DFT results

We ran LDA on Zr3S4Te2 (space group P-3m1) (at 6 GPa) and found that its DOS near EF (about ±0.2 eV) is 0.289 states/eV per atom.

When BaNa2Y (space group P4/mmm) (on the lattice of BaCa2Y) is calculated with GGA-PBEsol, the DOS near EF (about ±0.2 eV) is 1.698 states/eV per atom, the average band velocity magnitude at EF is 2.329 10⁵ m/s, the ħω_p (directional average) is 3.013 eV, the in-plane Drude plasma frequency is 3.133 eV, the Drude plasma energy ħω_p along the c axis is 2.756 eV and the product of resistivity and electron mean free path, averaged over directions is 16.10 10⁻¹⁶ Ω m².